Calculated properties

At the DFT (PBEsol) level, BaLa2ZrO6 in P2_1/c shows an electron band mass of 0.65 m_e. At the DFT (PBEsol) level, a free-standing 2D crystal of BiSb3Se3Te3 (biaxial in-plane strain ε = -1.2%) shows an electron band mass of 0.10 m_e. According to DFT (PBE), NaGeNO in Pca2_1 has an electron band mass of 0.33 m_e. At the WC level, KScCd2F8 in Cm shows an electron band mass of 0.72 m_e. At the DFT-LDA level, In2GaAl2Sb5 in Cm shows an electron band mass of 0.03 m_e. At the DFT-LDA level, InNbO4 in C2/m (remark: doubtful) shows an electron band mass of 3.16 m_e. According to DFT (PBE), LaYAl2O6 in I-42m (biaxial ε∥ = +2.4%, (001) plane) has an electron band mass of 0.69 m_e. According to RPBE, Ga3Al3P5As in P3m1 (biaxial ε∥ = +1%, (0001) plane) has an electron band mass of 0.17 m_e.